RbKLiP (P2₁/m, No. 11) by SevenNet-l3i5 (machine-learned potential) → shear modulus (Hill average) 7.78 GPa, Young's modulus (Hill average) 20.32 GPa, Poisson's ratio (Hill average) 0.307, longitudinal speed of sound in a polycrystal 3.591 km/s, transverse speed of sound in a polycrystal 1.897 km/s, elastic Debye temperature 200.5 K
VW₃N₅ (Cm, No. 8) by MACE-MPA-0 (machine-learned potential) (remark: doubtful: it relaxed to a cell whose proportions differ from the given one's by over 8%) → shear modulus (Hill average) 67.43 GPa, Young's modulus (Hill average) 184.7 GPa, Poisson's ratio (Hill average) 0.369, longitudinal speed of sound in a polycrystal 5.315 km/s, transverse speed of sound in a polycrystal 2.420 km/s, elastic Debye temperature 367.7 K
Ga7Bi3As2Sb2 (R3m) by PET-MAD-S 1.6 (machine-learned potential) → shear modulus (Hill average) 29.49 GPa, Young's modulus (Hill average) 73.72 GPa, elastic constant C11 91.76 GPa, elastic constant C12 29.35 GPa, elastic constant C13 24.75 GPa, elastic constant C33 100.7 GPa
Ta₂Cu₃ (I4/mmm, No. 139) by PET-OMat-S (machine-learned potential) → shear modulus (Hill average) 37.43 GPa, Young's modulus (Hill average) 104.3 GPa, elastic constant C11 192.5 GPa, elastic constant C12 145.6 GPa, elastic constant C13 158.1 GPa, elastic constant C33 167.5 GPa
CoRhAg₁₄ (Cmmm, No. 65) by PET-OMat-S (machine-learned potential) → shear modulus (Hill average) 27.74 GPa, Young's modulus (Hill average) 75.96 GPa, Poisson's ratio (Hill average) 0.369, longitudinal speed of sound in a polycrystal 3.639 km/s, transverse speed of sound in a polycrystal 1.656 km/s, elastic Debye temperature 215.5 K
Bi₂SbSe₄ (Imma, No. 74) by PET-OMat-S (machine-learned potential) → shear modulus (Hill average) 17.06 GPa, Young's modulus (Hill average) 44.97 GPa, Poisson's ratio (Hill average) 0.318, longitudinal speed of sound in a polycrystal 3.083 km/s, transverse speed of sound in a polycrystal 1.593 km/s, elastic Debye temperature 170.5 K
AuZn5 (F-43m) by PET-MAD-S 1.6 (machine-learned potential) → shear modulus (Hill average) 24.93 GPa, Young's modulus (Hill average) 68.71 GPa, energy relative to the Cmmm structure 46.37 meV/atom, Poisson's ratio (Hill average) 0.378, longitudinal speed of sound in a polycrystal 3.601 km/s, transverse speed of sound in a polycrystal 1.594 km/s
Ga₄Al₃P₄As₃ (R3m, No. 160) by PET-OMAD-S (machine-learned potential) → shear modulus (Hill average) 40.68 GPa, Young's modulus (Hill average) 103.1 GPa, elastic constant C11 136.5 GPa, elastic constant C12 47.06 GPa, elastic constant C13 37.62 GPa, elastic constant C33 146.9 GPa
AgMn₂GaSe₄ (I4̄2m, No. 121) by PET-OMat-S (machine-learned potential) (remark: not the ground state) → shear modulus (Hill average) 15.65 GPa, Young's modulus (Hill average) 42.48 GPa, elastic constant C11 63.86 GPa, elastic constant C12 44.30 GPa, elastic constant C13 43.26 GPa, elastic constant C33 58.69 GPa
Np₂Te₅ (P4₂/nmc, No. 137) by PET-OMat-S (machine-learned potential) → shear modulus (Hill average) 25.04 GPa, Young's modulus (Hill average) 65.41 GPa, elastic constant C11 136.3 GPa, elastic constant C12 18.47 GPa, elastic constant C13 28.40 GPa, elastic constant C33 89.24 GPa
RbK₅As₂ (P3m1, No. 156) by r²SCAN → shear modulus (Hill average) 7.23 GPa, Young's modulus (Hill average) 18.59 GPa, elastic constant C11 26.73 GPa, elastic constant C12 12.28 GPa, elastic constant C13 5.12 GPa
Ti4NiAg (P4/mmm) by EAM (force field) → shear modulus (Hill average) 34.24 GPa, Young's modulus (Hill average) 92.63 GPa, elastic constant C11 141.5 GPa, elastic constant C12 69.03 GPa, elastic constant C13 99.66 GPa, elastic constant C33 124.9 GPa